First-principles data

Within TM, SnPbGeCSi8 in P1 (remark: doubtful: it includes the strain energy of another functional's geometry) is found to have an energy of mixing from SnPbGe2Si8 and SnPbC2Si8 in the P1 structure of 28.75 meV/atom.